DFT results

rev-vdW-DF2 run on surface-hydroxylated α-Al2O3(0001) with bridge-bonded OH at an areal density of 15.3 nm⁻², band of the symmetric C-H stretch of CH3 bonded to Si (3 modes per cell) at the reacting site after the step O-H* + SiMe3Cl → O-SiMe3* + HCl, simulation cell of 1.4 nm² (remark: such values missed their lab check in r2SCAN+rVV10; the product may have lower forms) finished: harmonic vibrational frequency (intensity-weighted average) = 2924 1/cm
LC-ωPBE-D3(BJ)/SMD//B3LYP-D4 with no outer waters run on aqueous conversion of [In(C5H7O2)(OH)(H2O)3]⁺ (octahedral, singlet, ligand bound by 2 carbonyl O) to [In(C5H7O2)(OH)(H2O)2]⁺ (trigonal bipyramidal, singlet, ligand bound by 2 carbonyl O), balanced by liquid water; ligand, in any protonation state: acetylacetonate (remark: not checked against measurements) finished: standard free energy change ΔG° at 25 °C = 13.0 kJ mol⁻¹
HSE06 (relaxed in HSE06) run on N dopant at the O site of amorphous In-Ga-O with cation ratio In:Ga = 1:1, O site with Ga–O = 2.02 Å and In–O = 2.09, 2.17, 2.33 Å before defect formation (remark: a learned potential made the glass; not checked against measurements, and a related check on crystals missed; one site in one model) finished: reaction energy for filling the oxygen vacancy with ½N2 (charge state 0 → -1, Fermi level at the CBM, negative if favorable) = -0.16 eV, reaction energy for filling the oxygen vacancy with ½N2 (charge state +2 → -1, Fermi level at the CBM, negative if favorable) = -1.72 eV
optB88-vdW//rev-vdW-DF2 run on MoOBr(a) → MoBr(a) + O(a) on the Mo(111) facet (remark: this method puts whole depositions too far uphill) finished: reaction energy with each species adsorbed separately = 0.12 eV